[PET-MAD-S 1.6 (machine-learned potential)] KCdTlCl₆ (P312, trigonal): ΔHf = -1.4 eV atom⁻¹